| Formula | Symmetry | Theory | Result |
|---|---|---|---|
| InMoSbO6 | No. 102 | r2SCAN | mean local plus induced spin moment per Mo atom 2 μB |
| PbBiO2(NO3) | No. 8 | HSE06 | theoretical band gap 3.2 eV |
| CuAsO3 | No. 51 | r²SCAN+rVV10 | copper 3d density of states at the Fermi energy per eV per copper atom 0.17; arsenic 4s density of states at the Fermi energy per eV per arsenic atom 0.013; arsenic 4p density of states at the Fermi energy per eV per arsenic atom 0.013; oxygen 2p density of states at the Fermi energy per eV per oxygen atom 0.024 |
| BaLaMnSe4 | No. 63 | r²SCAN+rVV10 | average QTAIM atomic volume of Ba 26.1 Å^3; average QTAIM atomic volume of La 23.7 Å^3; average QTAIM atomic volume of Mn 10.3 Å^3; average QTAIM atomic volume of Se 31.8 Å^3 |
| SrCuGa6 | P4/mmm | r2SCAN | modulus of rigidity 34.4 GPa; Young modulus 88.4 GPa; Poisson's ratio σ 0.28; crystal density 6.26 g/cm³; K 67.8 GPa; universal anisotropic index 0.16 |
| La6Sc2Mg | No. 12 | r2SCAN | nearest-neighbour La–Sc distance 3.47 Å; smallest lanthanum–lanthanum separation d_min 3.48 Å; nearest-neighbour La–Mg distance 3.56 Å |
| Zr3Mn2 | C2/c | r2SCAN | principal component of the electric field gradient at the manganese site -3.16 ×10²¹ V/m²; quadrupole asymmetry parameter for manganese 0.70; magnitude of the Mn quadrupole coupling constant 25.2 MHz; maximum manganese nuclear quadrupole resonance (NQR) frequency 7.01 MHz |
| Y2Rh4GaGe3 | P-4m2 | r2SCAN | theoretical band gap 0.0 eV |
| MnTaWO6 | No. 102 | r²SCAN+U shifted to the HSE06 gap | theoretical energy difference ΔE (absorption onset minus band gap) 0.06 eV; direct optical absorption onset E_onset at 10 μm⁻¹ 2.23 eV; linear absorption coefficient (direct transitions, 589 nm) 4.2 per μm; ideal solar cell efficiency η (thickness L = 0.5 μm, direct absorption) 25.7 % |
| AgGeTaO5 | C2/c | r2SCAN | mean atoms-in-molecules (AIM) charge on Ag 0.73 e; mean atoms-in-molecules (AIM) charge on Ge 2.51 e; mean atoms-in-molecules (AIM) charge on Ta 3.11 e; mean atoms-in-molecules (AIM) charge on O -1.27 e |
| TaFeIrGa | No. 216 | r2SCAN | density of states at the Fermi energy 0.29 per eV per atom |
| K6GaAs3 | No. 11 | r²SCAN+rVV10 | volume per atom 30 A^3/atom |